Simulation summary

r2SCAN+rVV10 predicts that monoclinic Ba₂SnBiP [P2₁/m, no. 11] has an absorption cross section per unit volume of a small sphere in water from 400 to 700 nm of 11 μm²/μm³ and an absorption cross section per unit volume of a small sphere in water from 700 to 1350 nm of 2.7 μm²/μm³.
r2SCAN meta-GGA gives monoclinic Au₇In₂Ge₂ [C2/m, no. 12] an Au 5d contribution to N(E_F) in states per eV per Au atom of 0.080, an In 5s contribution to N(E_F) in states per eV per In atom of 0.14, an In 5p contribution to N(E_F) in states per eV per In atom of 0.33, a Ge 4s contribution to N(E_F) in states per eV per Ge atom of 0.078 and a Ge 4p contribution to N(E_F) in states per eV per Ge atom of 0.38.
r2SCAN + spin-orbit coupling predicts that rhombohedral Li₂ScInCl₆ [R3̄, no. 148] has a r2SCAN+SOC band gap of 3.06 eV.
HSE06 hybrid DFT gives monoclinic ScGe₃Te₆ [P2₁/m, no. 11] a theoretical band-gap energy (incl. SOC) of 0.00 eV.
r2SCAN meta-GGA gives tetragonal CsKPdH₂ [I4mm, no. 107] an E_form of -0.29 eV/atom.
r2SCAN+rVV10 predicts that tetragonal CaAl₂Se₄ [P4/nbm, no. 125] has an E_form of -1.39 eV/atom.
r2SCAN+U predicts that tetragonal Cr₂MoO₆ [P4₂/mnm, no. 136] has a pressure coefficient of the band gap dE_g/dP of -11.7 meV/GPa, a theoretical volumetric deformation potential of the energy gap of 2.64 eV, a theoretical dE_g^dir/d ln V of 2.37 eV, a fractional change in magnetic moment per fractional change in volume of 0.29 and a bulk modulus of 226 GPa.
r2SCAN+rVV10 predicts that CsTlCeCl6 [P-31c] has an energy spacing of the two uppermost valence bands of 0.00 eV.